Calculated properties

crystal  case  functional  remark  net spin on all the Mo atoms [electrons]  net spin on all the O atoms [electrons]  net spin on all the Ti atoms [electrons]
rutile titanium(IV) oxide  $\mathrm{Mo_{Ti}}$, net charge +1, electron spin 1/2, roughly Cs local symmetry  DD-PBE0 on HSE06 geometries  its structure isn't quite that of the measured centre  0.75  0.14  0.11